DFT results

GGA-PBEsol gives Au3SnSb2 [Fmmm] a D(E) averaged from about 0.4 eV below to about 0.4 eV above EF of 0.423 states/eV per atom, a Hill shear modulus of 21.79 GPa, a Young's modulus (Voigt–Reuss–Hill average) of 60.59 GPa, a Poisson's ratio (Hill) of 0.391, a longitudinal wave velocity of the polycrystalline aggregate of 3.225 km s⁻¹ and a transverse elastic wave velocity in the polycrystal of 1.367 km s⁻¹.
HSE06+D3(BJ) gives a 2D sheet of ordered Hf0.5Ti0.5Te2 [P2/m] (N = 2 layers) a D(E) averaged from about 0.2 eV below to about 0.2 eV above EF of 0.185 states/eV per atom.
GGA-PBEsol gives Cu3SbTe2S2 [P1] a mean atomic volume of 22.8 Å^3/atom.
HSE gives the (100) surface of Ni4Au3 [I4/mmm] (6.9 Å film) (remark: doubtful: the cells may be in different spin or electronic states, so their differences needn't come from the stated change) a magnetic moment per atom of 0.55 μB/atom.
r²SCAN gives the (11-20) surface of GdZnPO [R-3m] (5.8 Å film) an electron affinity (EA) of 2.88 eV.
PBEsol+DMFT gives a Cd-on-Al substitution (Cd_Al) (12-fold site) in Mn2CoAl3 [P4/mmm] (1/12 substitution) a largest local d moment surviving at long times in the paramagnet of 2.405 μB and a max. instantaneous d moment of 2.856 μB.
r²SCAN gives a Nb-on-Cd substitution (Nb_Cd) in Cu2CdSiSe4 [Pmn2_1] (1/4 substitution) a ΔE_sub of 2.00 eV.
MACE-MPA-0 (machine-learned potential) predicts that KLaZrSnO6 [I-4] has a maximum phonon frequency at Γ (simulation cell) of 708.0 cm⁻¹.